Calculated properties

PdAu2Ag5 (Pbam), Ni substituting for Ag (site 1 of 3), 10% Ni
functional: r2SCAN meta-GGA
density of states N(E) averaged over approximately EF ± 0.4 eV: 0.418 states/eV per atom